First-principles data

1. Y2Zn2In in P4/mbm: r2SCAN meta-GGA unit-cell parameter a 7.212 angstrom, c-axis length 4.360 angstrom
2. RhSn2 in I4/mcm, point defect Si_Rh, 1 in every 8 substituted: r2SCAN meta-GGA unit-cell parameter a 6.525 angstrom, c-axis length 5.690 angstrom, average distance from the dopant site to its 10 nearest neighbors 2.838 angstrom, volume change per atom 2.479 %
3. BaAl4 in I4/mmm, point defect Si_Al (5-fold site), -1.5% (001) epitaxial strain, dopant fraction 1/20: DFT (PBEsol) unit-cell parameter a 4.442 angstrom, c-axis length 11.26 angstrom, average distance from the dopant site to its 5 nearest neighbors 2.609 angstrom, volume change per atom -0.982 %
4. WMo2S4Te2 in Cm: HSE06+D3 unit-cell parameter a 13.43 angstrom, unit-cell parameter b 3.250 angstrom, c-axis length 10.13 angstrom, mass density 6.943 g/cc, ⟨d_NN⟩ 2.448 angstrom, angle between the a and c axes of the conventional cell 124.8 deg
5. KNbO3 in Amm2, N substituting for O (5-fold site), 1 in 24: r2SCAN meta-GGA unit-cell parameter a 3.988 angstrom, unit-cell parameter b 5.725 angstrom, c-axis length 5.736 angstrom, average distance from the dopant site to its 2 nearest neighbors 2.044 angstrom, volume change per atom 0.622 %
6. BaYCuS3 in Cmcm, Pb substituting for Cu, 1 in 6: r2SCAN meta-GGA unit-cell parameter a 4.100 angstrom, unit-cell parameter b 13.65 angstrom, c-axis length 10.26 angstrom, average distance from the dopant site to its 4 nearest neighbors 2.714 angstrom, volume change per atom 3.314 %
7. Sn5Se6 in C2/m: DFT (PBEsol) unit-cell parameter a 7.102 angstrom, unit-cell parameter b 12.29 angstrom, c-axis length 7.142 angstrom, mass density 6.018 g/cc, ⟨d_NN⟩ 2.854 angstrom, angle between the a and c axes of the conventional cell 109.1 deg
8. Pt7Cu2 in P-31m: r2SCAN meta-GGA unit-cell parameter a 4.740 angstrom, c-axis length 6.741 angstrom, mass density 18.90 g/cc, ⟨d_NN⟩ 2.692 angstrom, Cu–neighbour distance averaged over the 12 closest atoms 2.714 angstrom
9. Ti2VSe6 in C2/m: rVV10 unit-cell parameter a 16.23 angstrom, unit-cell parameter b 3.516 angstrom, c-axis length 7.493 angstrom, mass density 5.078 g/cc, ⟨d_NN⟩ 2.556 angstrom, angle between the a and c axes of the conventional cell 108.4 deg
10. Ta2Mo3C2N3 in P3m1, point defect Nb_Mo (site 1 of 3), 1 in every 12 substituted: r2SCAN meta-GGA unit-cell parameter a 2.925 angstrom, c-axis length 14.24 angstrom, average distance from the dopant site to its 6 nearest neighbors 2.212 angstrom, volume change per atom 0.428 %
11. V2OF4 in P-1, Sn substituting for V, 1 in 8: HSE06 hybrid DFT unit-cell parameter a 5.003 angstrom, unit-cell parameter b 5.599 angstrom, c-axis length 7.136 angstrom, average distance from the dopant site to its 6 nearest neighbors 2.360 angstrom, volume change per atom 7.913 %
12. K2SrBe2F8 in R-3m, point defect Al_Be, 1 in every 8 substituted: r2SCAN meta-GGA unit-cell parameter a 5.448 angstrom, c-axis length 20.60 angstrom, average distance from the dopant site to its 4 nearest neighbors 1.704 angstrom, volume change per atom 3.854 %
13. FeCo2Ga4 in I4/mmm: r2SCAN meta-GGA (remark: doubtful) unit-cell parameter a 5.672 angstrom, c-axis length 5.763 angstrom, mass density 8.108 g/cc, ⟨d_NN⟩ 2.469 angstrom, Fe–neighbour distance averaged over the 8 closest atoms 2.469 angstrom
14. Ca2Mg4Zn in R-3m: r2SCAN meta-GGA unit-cell parameter a 5.253 angstrom, c-axis length 22.27 angstrom, mass density 2.273 g/cc, ⟨d_NN⟩ 2.993 angstrom, minimum atomic pair distance r_min 2.869 angstrom
15. stannite Cu2CdGeSe4 in I-42m, Sb substituting for Cd, 1 in 5: r2SCAN meta-GGA unit-cell parameter a 5.861 angstrom, c-axis length 10.88 angstrom, average distance from the dopant site to its 4 nearest neighbors 2.798 angstrom, volume change per atom 1.188 %
16. In5Ga3As8 in Pmm2, Sn substituting for As (site 1 of 6), 1 in 16: r2SCAN meta-GGA unit-cell parameter a 4.182 angstrom, unit-cell parameter b 8.436 angstrom, c-axis length 12.10 angstrom, average distance from the dopant site to its 4 nearest neighbors 2.675 angstrom, volume change per atom 1.771 %